Hf3InN4 (Pm-3m) by MACE-MPA-0 (machine-learned potential) => E_form -1.19 eV atom⁻¹
IrRhCuSi (F-43m) by r2SCAN => calculated VBM–CBM gap 0.00 eV